Simulation summary

Within r²SCAN+rVV10, the band of the O-H stretch of hydrogen-bonded OH bonded to Si (one mode per cell) at the reacting site after the step O-HfCl3* + MeNH2 → O-HfCl2(NHMe)* + HCl (earlier: HfCl4 binds at O-H and loses Cl as HCl) on OH-terminated α-cristobalite SiO2(101) with 4.9 single Si-OH groups per nm² (slab model with a cell area of 1.6 nm²) (remark: not checked against measurements; the product may have lower forms) is found to have an infrared intensity (per cell, field normal to the surface) of 300 km/mol.